First-principles data

C26H16O2 [P21/c], +3% biaxial strain in the (010) plane, other dimensions held
functional: B1WC
computed band gap: 2.77 eV